Calculated properties

Compound, Case, Functional, Remark, Minimum ALD-window substrate temperature (50–400 °C scanned) [°C]
thermal ALD growth of Rh on the Rh(211) surface by alternating (η5-C5H5)Rh(η4-C4H6) and H2O pulses, "doses: 10 Pa for 2 s then 100 Pa for 10 s, with 5 s purges", a mean-field microkinetic model on rev-vdW-DF2 (worse than guessing on published processes), "this model missed its lab check; every site acts as a step edge in the model; the precursor already loosens a ligand as it lands; the model has no sink for the precursor's carbon, so any that stays limits growth; rests on which adsorbates are assumed to crowd each other; the precursor may go on decomposing, so the real window may end far lower; the film may be impure", 225
"thermal AB cycle for Ru ALD on Ru(0001) (A: Ru(C6H6)(tmm), B: N2H4)", "doses: 10 Pa for 2 s then 100 Pa for 10 s, with 5 s purges, tmm: trimethylenemethane", a mean-field microkinetic model on r²SCAN+rVV10//rev-vdW-DF2 (worse than guessing on published processes), "this model missed its lab check; the model has no sink for the precursor's carbon, so any that stays limits growth", 375